First-principles data

MoSi2 (moly disilicide) in I4/mmm, randomly distributed Si vacancies, 5.8 per 100 lattice sites, or 9% of the Si sites by r2SCAN on PBEsol geometries -> approx. Mo share of PDOS(E_F) 94 %, approx. Si share of PDOS(E_F) 6 %
Ta2N (tantalum heminitride) in P-3m1, random distribution of Cl on the N sublattice, 12.1 per 100 lattice sites, or 36% of the N sites by r2SCAN on PBEsol geometries (remark: the lattice partly rebuilt itself on relaxing; a cell changed shape, which a film might not allow; not fully relaxed) -> approx. Ta share of PDOS(E_F) 95 %, approx. N share of PDOS(E_F) 3 %, approx. Cl share of PDOS(E_F) 2 %
amorphous Ta36Al24N40, melt-quenched by r2SCAN on PBEsol geometries (remark: a learned potential made the glass) -> estimated proportion of the projected density of states (PDOS) at E_F due to Ta 84 %, estimated proportion of the projected density of states (PDOS) at E_F due to Al 4 %, estimated proportion of the projected density of states (PDOS) at E_F due to N 11 %
Ti (titanium) in P63/mmc, O atoms randomly occupying interstitial sites, 3.1 per 100 lattice sites by r2SCAN on PBEsol geometries -> approx. Ti share of PDOS(E_F) 100 %, approx. O share of PDOS(E_F) 0.0 %
RuSi (ruthenium monosilicide) in Pm-3m, O atoms randomly occupying interstitial sites, 6.1 per 100 lattice sites by r2SCAN on PBEsol geometries -> approx. Si share of PDOS(E_F) 13 %, approx. Ru share of PDOS(E_F) 85 %, approx. O share of PDOS(E_F) 3 %
Rh (metallic rhodium) in Fm-3m, H atoms randomly occupying interstitial sites, 5.8 per 100 lattice sites by r2SCAN on PBEsol geometries -> approx. Rh share of PDOS(E_F) 100 %, approx. H share of PDOS(E_F) 0.0 %
RuAl in Pm-3m, randomly placed interstitial O atoms, 6.1 per 100 lattice sites by r2SCAN on PBEsol geometries -> approx. Ru share of PDOS(E_F) 99 %, approx. Al share of PDOS(E_F) 0.0 %, approx. O share of PDOS(E_F) 1 %
OsSi (osmium monosilicide) in Pm-3m, randomly distributed Si vacancies, 6.1 per 100 lattice sites, or 12% of the Si sites by r2SCAN on PBEsol geometries -> approx. Si share of PDOS(E_F) 4 %, approx. Os share of PDOS(E_F) 96 %
RhAl (rhodium aluminide) in Pm-3m, randomly distributed Rh vacancies, 11.8 per 100 lattice sites, or 24% of the Rh sites by r2SCAN on PBEsol geometries -> approx. Rh share of PDOS(E_F) 88 %, approx. Al share of PDOS(E_F) 12 %